First-principles data

Calculations on the reaction O3* → O2* + O* on Ru(0001) precovered with 1.3 (Cp) per nm² (1.59 nm² cell) with harmonic transition-state theory on r²SCAN+rVV10//rev-vdW-DF2 (remark: the same calculation in rev-vdW-DF2 missed its lab check on clean surfaces' barriers; an adsorbed state may be short-lived; it may split as it lands; no saddle, as the path falls straight to the products; may be too fast, as any rise to the separated fragments isn't counted; a reactant or product has no intact minimum; further bonds break past the saddle) yield a log10(k_rev/s⁻¹) at 300 °C, per site at unit coverages of -16.3.
With harmonic transition-state theory on optB88-vdW//rev-vdW-DF2, we obtain for the reaction WOCl3* → WOCl2* + Cl* on Si-terminated tetragonal WSi2(112) (remark: the same calculation in rev-vdW-DF2 missed its lab check on barriers) a log10(k_rev/s⁻¹) at 300 °C, per site at unit coverages of 4.7.
With harmonic transition-state theory on RPBE//rev-vdW-DF2, we obtain for the reaction Rh(acac)(cod)* → Rh(cyclo[CH2CH2CHCHCH2CHCHCH])(acac)* + H* on Rh(111) (acac: acetylacetonate, cod: 1,5-cyclooctadiene) a log10(k_rev/s⁻¹) at 300 °C, per site at unit coverages of 5.4 and a log10 of the reaction probability per gas-surface collision at 300 °C of -19.7.
With harmonic transition-state theory on RPBE//rev-vdW-DF2, we obtain for the SiI* + H* → HI* + Si* step on the Si-terminated (112) facet of tetragonal MoSi2 (remark: only an estimate, as no saddle converged) a log10(k_rev/s⁻¹) at 300 °C, per site at unit coverages of 10.8.
With harmonic transition-state theory on optB88-vdW//rev-vdW-DF2, we obtain for the reaction MoCp(NO)* → Mo(Cp)* + NO* on Mo(111) (remark: the same calculation in rev-vdW-DF2 missed its lab check on barriers; only an estimate, as no saddle converged; a reactant or product has no intact minimum) a log10(k_rev/s⁻¹) at 300 °C, per site at unit coverages of 3.6.
With harmonic transition-state theory on r²SCAN+rVV10//rev-vdW-DF2, we obtain for the fragmentation of surface-bound CHCCCHC into surface-bound CHCC and CHC on the Si-terminated (021) plane of C49-type TiSi2 (a shortest, b longest) (remark: the same calculation in rev-vdW-DF2 missed its lab check on barriers) a log10(k_rev/s⁻¹) at 300 °C, per site at unit coverages of 4.2.
With harmonic transition-state theory on RPBE//rev-vdW-DF2, we obtain for the reaction CCCHCC* → CHCC* + C2* on Al-terminated θ-CuAl2(001) (remark: the surface itself rearranges) a log10(k_rev/s⁻¹) at 300 °C, per site at unit coverages of 5.3.
With harmonic transition-state theory on r²SCAN+rVV10//rev-vdW-DF2, we obtain for SiH3CH3(ads) → SiH2CH3(ads) + H(ads) on Si-terminated TaSi2(10-12) (remark: the same calculation in rev-vdW-DF2 missed its lab check on barriers; a reactant or product has no intact minimum) a log10(k_rev/s⁻¹) at 300 °C, per site at unit coverages of 6.6.
With harmonic transition-state theory on RPBE//rev-vdW-DF2, we obtain for the dissociation of adsorbed Al(C2H5)3 into adsorbed Al(C2H5)2 and C2H5 on the Al-terminated Al3Ti(110) surface (remark: it probably has a faster way to split; no saddle, as the path falls straight to the products; a reactant or product has no intact minimum; further bonds break past the saddle) a log10(k_rev/s⁻¹) at 300 °C, per site at unit coverages of 7.5.
Calculations on the elementary step Al(C2H5)2* + TiBr4* → Al(C2H5)2Br* + TiBr3* on the Al-terminated (110) surface of γ-TiAl with harmonic transition-state theory on r²SCAN+rVV10//rev-vdW-DF2 (remark: the same calculation in rev-vdW-DF2 missed its lab check on barriers; the energy of spin polarization is rev-vdW-DF2's; the program warned about an electronic state; the slab's lower magnetic state isn't used; a reactant or product has no intact minimum) yield a log10(k_rev/s⁻¹) at 300 °C, per site at unit coverages of 11.9.
With harmonic transition-state theory on optB88-vdW//rev-vdW-DF2, we obtain for Mo(NH3)(CO)3* dissociation to Mo(NH3)(CO)2* + CO* on β-Mo2N(001) (Mo/N termination) (remark: the same calculation in rev-vdW-DF2 missed its lab check on barriers; the surface itself rearranges; only an estimate, as no saddle converged) a log10(k_rev/s⁻¹) at 300 °C, per site at unit coverages of 6.1.